First-principles data

Calculations on ordered ZnS0.875Se0.125 (No. 42) with rev-vdW-DF2 yield a density of 4.514 g/cm³, a mean distance to the nearest neighbour of 2.435 Å, a lattice constant a of 7.015 Å, a lattice constant b of 7.055 Å, a lattice constant c of 24.57 Å and a mean distance from the Zn site to its 5 nearest neighbours of 2.508 Å.

As measured, GaSb (F-43m) has a density of 5.61 g/cm³ (cubic). With PBEsol, we obtain for zinc-blende gallium(III) antimonide (remark: doubtful) a density of 5.573 g/cm³.

In the lab, Na2O (Fm-3m) shows a density of 2.395 g/cm³. Calculations on Na2O (Pn-3m) with PBEsol yield a density of 1.650 g/cm³, a mean distance to the nearest neighbour of 2.164 Å, a lattice constant a of 4.997 Å and a mean distance from the Na site to its 2 nearest neighbours of 2.164 Å.

Calculations on Li2InCl5 (No. 87) with LDA yield a density of 3.092 g/cm³, a mean distance to the nearest neighbour of 2.353 Å, a lattice constant a of 7.875 Å, a lattice constant c of 5.300 Å and a mean distance from the In site to its 6 nearest neighbours of 2.534 Å.